DFT results

Mg2SbAsTe4Br2 (Cm) by HSEsol (remark: doubtful: it includes the strain energy of another functional's geometry) -> energy of mixing from MgSbTe2Br and MgAsTe2Br in the C2/m structure 2.278 meV/atom